amorphous HfO2 surface with OH at an areal density of 6.7 nm⁻², C atom (bonded to 2 H, N and C; one of 2 alike) of intact adsorbed HNEt2, coverage 0.84 per nm²
functional: PBEsol ΔSCF on r²SCAN+rVV10 geometries
remark: its lab check passed, but had no case like this; one small patch, and a learned potential made the glass
E_B(C 1s) (adsorbate-free surface E_vac = 0, calibrated to one experimental line): 290.29 eV

beta-trisilicon tetranitride [P63/m], pair made of Si-site P and Si-site Ti, charge 0, spin 1/2, about C1 symmetry, nucleus: Si with 4 N at 1.73 to 1.74 Å, 4.59 Å from the atom with the most spin
functional: HSE06 hybrid DFT
spin density integrated over the atom's Voronoi cell: 0.003 electrons
l = 0 projected spin population in the atom's PAW sphere: 0.001 electrons
p-orbital spin population in the atom's PAW sphere: 0.002 electrons

4H-carborundum [P63mc], pair made of Si-site Al and Si-site Al, on the quasi-cubic site of Si and the quasi-cubic site of Si, net spin 2 μB at charge 0 and 1 μB at charge -1, in a metastable form at charge -1
functional: DD-r²SCAN
remark: the spin is unsure; such values missed their lab check
vertical optical emission energy, conduction band to defect, charge 0 before capture: 3.11 eV
vertical absorption energy for exciting an electron from the defect at charge -1 to the conduction band: 3.38 eV
E_em for hole capture at q = -1 (vertical, if radiative): 0.12 eV
vertical photoionisation energy for hole release from charge state 0: 0.39 eV

reaction of Ga(CH3)3 with HBr to form Ga(CH3)2Br and CH4 in the gas phase
functional: transition-state theory with Eckart tunneling on PW6B95-D3(BJ)//ωB97X-D3(BJ)
remark: the same calculation in ωB97M-V missed its lab check on rates
log₁₀ of the rate coefficient in cm³ molecule⁻¹ s⁻¹ at 100 °C in the high-pressure limit: -14.9
log₁₀ of the rate coefficient in cm³ molecule⁻¹ s⁻¹ at 200 °C in the high-pressure limit: -14.5
log₁₀ of the rate coefficient in cm³ molecule⁻¹ s⁻¹ at 300 °C in the high-pressure limit: -14.2
log₁₀ of the rate coefficient in cm³ molecule⁻¹ s⁻¹ at 400 °C in the high-pressure limit: -14.0

cubic scandium sesquioxide, O-site N, net spin 0 μB at charge +1 and 1 μB at charge 0
functional: HSE06 hybrid DFT
remark: a lower electronic state was found; such values missed their lab check
energy released on relaxing charge state +1 from the equilibrium geometry of charge state 0 to its own: 2.28 eV
energy released on relaxing charge state 0 from the equilibrium geometry of charge state +1 to its own: 3.79 eV

zirconium [P63/mmc], vacancy-mediated migration of Ca, on Zr's site, paired with a vacancy of Zr
functional: r2SCAN meta-GGA
remark: this method missed its lab check on differences between solutes
intrinsic diffusion activation energy (equilibrium vacancies): 2.85 eV
Q at fixed vacancy concentration: 0.56 eV

amorphous InGaZnO4 surface with OH at an areal density of 6.9 nm⁻², C atom (bonded to 2 H, N and C) of intact adsorbed (3-dimethylaminopropyl)dimethylindium, coverage 0.86 per nm²
functional: PBEsol ΔSCF on r²SCAN+rVV10 geometries
remark: its lab check passed, but had no case like this; one small patch, and a learned potential made the glass; the surface is metastable, as it has a lower form; partly dissociated, with a bond stretched by over 18%; a bond of the surface opens
E_B(C 1s) (adsorbate-free surface E_vac = 0, calibrated to one experimental line): 290.29 eV

a-Ga-Zn-O (cation ratio Ga:Zn = 2:1), Ga atom (neighbours O at 1.84, 1.85 and 1.88 Å; H at 1.54 Å; nearest metal Zn at 3.11 Å; 1.54 Å from the defect) at interstitial H (charge -1; as H on metal; nearest metals Ga at 1.5 Å, Ga at 2.6 Å, Ga at 2.8 Å, Ga at 3.1 Å and Zn at 3.1 Å)
functional: HSE06 ΔSCF on r²SCAN geometries
remark: not checked against measurements; a learned potential made the glass; usually not the lowest form at this charge; includes a lasting rearrangement of the glass; without the cell's charged background, about 0.2 eV higher per unit of positive charge
ΔE_B(Ga 2p) with respect to the pristine-film Ga average: -0.38 eV

amorphous indium gallium zinc oxide with an atomic ratio of In:Ga:Zn = 3:1:1, In atom (bonded to 5 O; 3.47 Å from the defect) at interstitial H (charge -1; as H on metal; nearest metals Ga at 1.8 Å, In at 1.9 Å, Zn at 3.0 Å, In at 3.4 Å and In at 3.4 Å)
functional: LAK on r²SCAN geometries
remark: such values missed their lab check, which had only other elements; a learned potential made the glass; usually not the lowest form at this charge
¹¹⁵In quadrupolar coupling constant C_Q: 197 MHz

α-quartz SiO2(10-10) with 7.6 × 10¹⁴ vicinal silanols cm⁻², etch step (*O)2SiF2 + HF(g) + HF(g) → (*O)SiF3 + *OH + HF(g) (HF breaking the Si-O back bond, with a second HF as the proton's relay; once the site has reacted with 1 HF), 1.31 nm² cell
functional: HSE06-D3(BJ)//r²SCAN+rVV10 with a CCSD(T) cluster correction
remark: r2SCAN+rVV10 missed its lab check on barriers; a higher saddle may lie on the way
E(TS) − E(adsorbed reactants): 2.08 eV
barrier height relative to the separated reactants: 0.90 eV
reverse activation energy relative to the adsorbed products: 1.03 eV

hafnium(IV) silicate [I41/amd], Hf-site vanadium, charge 0, spin 1/2, about D2d symmetry, nucleus: O with 1 Si at 1.62 Å and 2 Hf at 2.12 to 2.26 Å, 4.04 Å from the atom with the most spin, mean of 8 alike
functional: HSE06 hybrid DFT
remark: the sign means little, as η is near 1
nuclear quadrupole coupling constant of ¹⁷O: -2.84 MHz
asymmetry of the EFG tensor: 0.93

Nb substituting for Al at the Σ3 (111)[1-10] symmetric tilt grain boundary in RhAl with the CsCl structure, one solute atom per 0.61 nm²
functional: RPBE
remark: not checked against measurements; the fracture surfaces are metastable
Rice-Wang change in work of separation per solute atom, solute at its most stable site on either fracture surface (negative if embrittling): -0.93 eV